Simulation summary

With SevenNet-0+D3(BJ) (machine-learned potential), we obtain for Bi2Sb2S2TeSe3 (space group Cm) a formation energy of -0.36 eV per atom.

With HSE06 hybrid DFT, we obtain for Ti<sub>2</sub>Sn (space group #194) a formation energy of -0.38 eV per atom.

With HSE12s, we obtain for GeSn<sub>6</sub>C (space group #156) a density of states within about 0.2 eV of the Fermi level of 0.224 states/eV per atom.

Calculations on Pb<sub>4</sub>MgSe<sub>2</sub>Te<sub>3</sub> (space group #160) with MACE-MPA-0 (machine-learned potential) yield a shear modulus (Hill average) of 19.56 GPa, a Young's modulus (Hill average) of 50.66 GPa, an elastic constant C11 of 62.48 GPa, an elastic constant C12 of 28.05 GPa, an elastic constant C13 of 31.73 GPa and an elastic constant C33 of 62.84 GPa.

Calculations on ordered Cd<sub>0.5</sub>Zn<sub>0.5</sub>S<sub>0.625</sub>Se<sub>0.375</sub> (space group #156) (keeping the Mg<sub>4</sub>Zn<sub>4</sub>S<sub>5</sub>Se<sub>3</sub> lattice) with DFT-LDA yield a calculated band gap of 0.54 eV.

With SG4, we obtain for Hf3Ru2Au (space group P4/mmm) a volume of 17.3 Å³ per atom.

Calculations on ordered Zr<sub>0.5</sub>Ti<sub>1.5</sub>Pd (space group #38) with RPA@r²SCAN yield a formation energy of -0.45 eV per atom.

Experiment gives PbS (galena, Fm-3m) a band gap of 0.4 eV. With GGA-PBEsol, we obtain for lead(II) sulfide (space group #11) a calculated band gap of 0.42 eV.

With r²SCAN+D3(BJ), we obtain for HfTiSe4 (space group P2/m) (+2% biaxial strain in the (100) plane, other dimensions held) a mean distance to the nearest neighbour of 2.603 Å, a shortest distance from Ti to its first shell of neighbours of 2.590 Å and a longest distance from Ti to its first shell of neighbours of 2.591 Å.

Calculations on Ba<sub>2</sub>TlVO<sub>6</sub> (space group #87) with HLE17 (remark: doubtful) yield a hole mass (harmonic mean over directions) of 2.224 m_e.

With r2SCAN meta-GGA, we obtain for CSi<sub>11</sub> (space group #156) a volume of 18.5 Å³ per atom.

With r2SCAN meta-GGA, we obtain for BeCdSn2Bi4 (space group I-4) (remark: without LO-TO splitting) a highest zone-center phonon of 408 cm⁻¹.